First-principles data

Calculations on niobium at the silicon position (Nb_Si) in 4H-carborundum in P6_3mc (orientation-averaged, quasicubic silicon position in the 4H lattice, net charge -1, 2 unpaired e⁻, defect conc. 1 x 10^20 cm^-3, free-carrier scattering not included) with PBEsol (partly with r2SCAN force constants) + T-matrix and Boltzmann transport (remark: the same calculation in r2SCAN missed its lab check on dopants that give free carriers; leaves out scattering by the defect's spin or reorientation; rough, as its electronic state depends on the k-points; sensitive to a small gap between the defect's levels) yield a κ_lat at 300 K with the defects modeled as pure mass disorder of 186 W/mK. Calculations on Rh on In's site in ZnInGaO4 in R3m (ordered model, neutral, averaged over directions) with r2SCAN + T-matrix and Boltzmann transport (remark: this method missed its lab check; the real, disordered material conducts heat much less well) yield a lattice thermal conductivity (LTC) with 1 × 10^17 defects/cm^3 at T = 300 K of 24.0 W/mK, a phonon thermal conductivity at 300 K and a defect density of 1 × 10¹⁸ cm⁻³ of 24.0 W/mK, a κL at 300 K with 1 × 10¹⁹ defects/cm³ of 23.9 W/mK, a phonon thermal conductivity at 300 K and a defect density of 1 × 10²⁰ cm⁻³ of 22.9 W/mK and a kL (300 K, defect conc. 1e21 cm⁻³) of 18.3 W/mK. Calculations on sulfur at the oxygen position (S_O) in α-gallia (neutral defects, 1 × 10²⁰ cm⁻³, directionally averaged) with HSE06 (partly with r2SCAN force constants) + T-matrix and Boltzmann transport (remark: the same calculation in r2SCAN missed its lab check) yield a κ_lat at 300 K with the defects modeled as pure mass disorder of 14.6 W/mK and a κL (300 K, defect IFC perturbation only) of 13.2 W/mK. Calculations on B on N's site in wurtzite GaN in P63mc (charge -1, 1 unpaired electron, no free-carrier scattering, 1e20 defects/cm³, averaged over directions) with r2SCAN + T-matrix and Boltzmann transport (remark: this method missed its lab check on dopants that give free carriers; the defect's scattering is probably a little low; leaves out scattering by the defect's spin or reorientation; the change in the bonds probably reaches beyond the atoms calculated) yield a lattice thermal conductivity (T = 300 K, boundary mean free path Λb = 20 nm) of 16.9 W/mK, a lattice thermal conductivity (T = 300 K, boundary mean free path Λb = 100 nm) of 37.1 W/mK and a lattice thermal conductivity (T = 300 K, boundary mean free path Λb = 1000 nm) of 64.1 W/mK.